[DFT-PBEsol] α-cristobalite SiO₂(101) surface with 4.9 single silanol groups per nm², band of the Hf-N stretch of N bonded to two C and Hf (mixed with the rock of CH3 bonded to N; symmetric N-C stretch of CH3 bonded to N; one mode per cell) at the reacting site after the step O-H* + HfCp(NMe2)3 → O-Hf(NMe2)3* + CpH, lateral cell size 1.6 nm² (remark: not checked against measurements; the product may have lower forms; rough, from few k-points): IR band intensity per simulation cell (sum over both field directions parallel to the surface) = 17 km/mol
[r2SCAN+rVV10] amorphous InGaZnO₄ surface with 6.9 OH groups per nm², band of the bend of OH bonded to Ga and In (the highest in wavenumber of 3 such; one mode per cell) at the reacting site after the step O-H* + O-SiH2(NEt2)* → (O)2SiH2* + HNEt2 (earlier: SiH2(NEt2)2 binds at O-H and loses NEt2 as HNEt2), lateral cell size 1.2 nm² (remark: not checked against measurements; one small patch, and a learned potential made the glass; the product may have lower forms): out-of-plane IR intensity per cell = 8.0 km/mol
[DFT-PBEsol] otherwise hydrogen-terminated Si(110) surface, band of the antisymmetric Ge-Cl stretch of Cl bonded to Ge (2 modes per cell) at the reacting site after the step GeCl4(g) → GeCl3* + Cl* (at two bonded surface atoms (bare Si and bare Si)), lateral cell size 1.3 nm² (remark: not checked against measurements; the product may have lower forms): out-of-plane IR intensity per cell = 3.4 km/mol
[r2SCAN+rVV10] β-Si₃N₄(0001) covered with NH₂ (6.0 nm⁻²) and NH (6.0 nm⁻²), band of the antisymmetric N-H stretch of weakly hydrogen-bonded NH2 bonded to Si (one mode per cell) at the reacting site before the step N-H* + SiCl4 → N-SiCl3* + HCl, lateral cell size 1.5 nm² (remark: not checked against measurements): out-of-plane IR intensity per cell = 3.7 km/mol
[DFT-PBEsol] clean Si₀.₅Ge₀.₅(001)(2×1), band of the symmetric Si-H stretch of SiH2 bonded to two Si (one mode per cell) at the reacting site after the step Si2H6(g) → Si2H5* + H* (at the two atoms of one dimer (bare Si and bare Si)), lateral cell size 2.5 nm² (remark: not checked against measurements; the product may have lower forms; rough, from few k-points): IR band intensity per simulation cell (sum over both field directions parallel to the surface) = 18 km/mol
[rev-vdW-DF2] bare Mo(110), band of the C-H stretch of CH bonded to two C and Mo (the lower in wavenumber of 2 such; one mode per cell) at the reacting site after the step aniline → NHPh* + H* (aniline dissociates at a bond to H), 1.1 nm² cell (remark: not checked against measurements; the product may have lower forms): out-of-plane IR intensity per cell = 0.0 km/mol
[rev-vdW-DF2] hydroxylated α-Al2O3(0001), with 15.3 bridging OH per nm², band of the Al-O stretch of OH bonded to two Al (2 modes per cell) at the reacting site after the step O-H* + Si(nPr)Cl3 → O-Si(nPr)Cl2* + HCl, 1.4 nm² cell (remark: not checked against measurements; the product may have lower forms; less sure, as it couples to atoms that were held): out-of-plane IR intensity per cell = 13 km/mol
[rev-vdW-DF2] clean Cu(110), band of the umbrella of CH3 bonded to N (mixed with the antisymmetric deformation of CH3 bonded to Si; 2 modes per cell) at the reacting site after the step SiMe3(NMe2) → SiMe3* + NMe2*, lateral cell size 1.1 nm² (remark: not checked against measurements; the product may have lower forms): out-of-plane IR intensity per cell = 0.7 km/mol
[rev-vdW-DF2] 4H-SiC(0001), with one OH on each top Si atom, band of the torsion of OH bonded to Si (one mode per cell) at the reacting site after the step O-H* + Hf(NMe2)4 → O-Hf(NMe2)3* + HNMe2, 1.0 nm² cell (remark: not checked against measurements; an idealized termination; the product may have lower forms): out-of-plane IR intensity per cell = 20 km/mol
[rev-vdW-DF2] hydroxylated monoclinic HfO2(001), with 7.6 bridging OH per nm², band of the antisymmetric Mo-O stretch of O bonded to two Hf and Mo (mixed with the symmetric Hf-O stretch of O bonded to two Hf and Mo; the lower in wavenumber of 2 such; one mode per cell) at the reacting site after the step O-H* + O-MoO2Cl* → (O)2MoO2* + HCl (earlier: MoO2Cl2 binds at O-H and loses Cl as HCl), 1.1 nm² cell (remark: not checked against measurements; the product may have lower forms; less sure, as it couples to atoms that were held): out-of-plane IR intensity per cell = 2.8 km/mol
[DFT-PBEsol] clean Si0.25Ge0.75(001)-2×1, band of the Si-Si stretch of SiH3 bonded to Si (mixed with the motion of the slab's own bonds; one mode per cell) at the reacting site after the step Si2H6(g) → Si2H5* + H* (at the two atoms of one dimer (bare Si and bare Si)), 2.5 nm² cell (remark: not checked against measurements; the product may have lower forms): out-of-plane IR intensity per cell = 0.1 km/mol
[r2SCAN+rVV10] O/Ir(111) at θ = 1/4 ML, fcc hollow sites, (2×2), band of the antisymmetric Ru-C stretch of CH bonded to two C and Ru (mixed with the symmetric Ir-C stretch of CH bonded to two C and Ir; skeletal bend at CH bonded to two C and Ru; 2 modes per cell) at the reacting site after the step RuCp2 → Ru(C5H5)* + C5H5*, lateral cell size 1.0 nm² (remark: not checked against measurements; the product may have lower forms): out-of-plane IR intensity per cell = 1.0 km/mol
[rev-vdW-DF2] bare p(2x2) Ge(100) slab with buckled Ge–Ge dimers, band of the symmetric C-H stretch of CH3 bonded to N (5 modes per cell) at the reacting site after the step Hf(NMe2)4 → Hf(NMe2)3* + NMe2*, lateral cell size 1.3 nm² (remark: not checked against measurements; the product may have lower forms): out-of-plane IR intensity per cell = 100 km/mol
[rev-vdW-DF2] zinc-blende ZnS(110), with one H2S for each top Zn, a third of them split into SH and H, band of the S-H stretch of weakly hydrogen-bonded SH bonded to three Zn (one mode per cell) at the reacting site after the step S-H* + HfCl4 → S-HfCl3* + HCl, 1.2 nm² cell (remark: not checked against measurements; the product may have lower forms): out-of-plane IR intensity per cell = 21 km/mol
[DFT-PBEsol] diamond(111), with one H on each top C atom, band of the antisymmetric Si-C stretch of CH3 bonded to Si (2 modes per cell) at the reacting site after the step C-H* + SiMe3(NMe2) → C-SiMe3* + HNMe2, 0.9 nm² cell (remark: not checked against measurements; the product may have lower forms; rough, from few k-points): IR band intensity per simulation cell (sum over both field directions parallel to the surface) = 43 km/mol